{"formula": "PdNiSi2", "sg": "Pmn21, orthorhombic", "xc": "DFT (PBE)", "density of states N(E) averaged over approximately EF ± 0.2 eV [states/eV per atom]": 0.293}
{"formula": "IrPdGe", "sg": "P4/nmm, tetragonal", "xc": "DFT (PBEsol)", "density of states N(E) averaged over approximately EF ± 0.2 eV [states/eV per atom]": 0.681}
{"formula": "fluorite-type Al2Cu", "case": "(110) face, 6.1 Å film", "xc": "DFT (PBE)", "remark": "doubtful", "density of states N(E) averaged over approximately EF ± 0.2 eV [states/eV per atom]": 0.413}
{"formula": "WAs2", "sg": "C2/m", "case": "(100) surface, 4.0 Å film", "xc": "DFT (PBE)", "density of states N(E) averaged over approximately EF ± 0.2 eV [states/eV per atom]": 0.615}
{"formula": "Pt2Cu3", "sg": "R-3m", "case": "(10-11) surface, 6.9 Å film", "xc": "DFT (PBE)", "density of states N(E) averaged over approximately EF ± 0.2 eV [states/eV per atom]": 0.836}
{"formula": "MoReS4", "sg": "C2/m, monoclinic", "case": "nanosheet, 2 layers", "xc": "optB88-vdW", "density of states N(E) averaged over approximately EF ± 0.2 eV [states/eV per atom]": 0.521}
{"formula": "TiMoC", "sg": "I-4m2, tetragonal", "xc": "DFT (PBE)", "density of states N(E) averaged over approximately EF ± 0.2 eV [states/eV per atom]": 0.594}
{"formula": "Ba2CuO3", "sg": "Immm, orthorhombic", "xc": "PBE+D3(BJ)", "density of states N(E) averaged over approximately EF ± 0.2 eV [states/eV per atom]": 0.117}
{"formula": "LaCo2B2", "sg": "I4/mmm, tetragonal", "case": "(100) face, 5.3 Å film", "xc": "DFT (PBEsol)", "density of states N(E) averaged over approximately EF ± 0.2 eV [states/eV per atom]": 0.682}
{"formula": "TaNbC2", "sg": "R-3m, rhombohedral", "case": "(10-10) face, 3.7 Å film", "xc": "DFT (PBE)", "density of states N(E) averaged over approximately EF ± 0.2 eV [states/eV per atom]": 0.496}
{"formula": "FeRh", "case": "film, in (110) orientation,, about 10 Å thick, with Al for the outermost Fe", "xc": "DFT (PBEsol)", "density of states N(E) averaged over approximately EF ± 0.2 eV [states/eV per atom]": 0.793, "near-EF spin polarization [%]": -45.37, "largest on-site spin moment [Bohr magnetons]": 3.131}
{"formula": "TiAl3-type Pd3In", "sg": "I4/mmm", "case": "(100) surface, 4.1 Å film", "xc": "DFT (PBEsol)", "density of states N(E) averaged over approximately EF ± 0.2 eV [states/eV per atom]": 0.611}